DFT results

Compound, Space group, Functional, Remark, Formation energy [eV/atom]
tetragonal VCu, P4/mmm, LDA, -, 0.11
monoclinic IrSnTe₄, C2, r2SCAN, -, -0.24
rhombohedral Ti₃VCrN₅, R3m, MACE-MPA-0 (machine-learned potential), -, -1.37
orthorhombic Mn₂CoNi₃, Cmmm, SevenNet-l3i5 (machine-learned potential), -, -0.05
orthorhombic CoAlY, Pnma, optPBE-vdW, doubtful: it includes the strain energy of another functional's geometry, -0.48
monoclinic Co₂Ni₃, C2/m, r2SCAN, doubtful: it includes the strain energy of another functional's geometry, 0.00
monoclinic ordered Ba₁.₅Sr₁.₅PbSi₀.₅Ge₁.₅, C2, r2SCAN, -, -0.67
tetragonal Rb₂SnBr₂I₂, I4/mmm, PBEsol, -, -1.35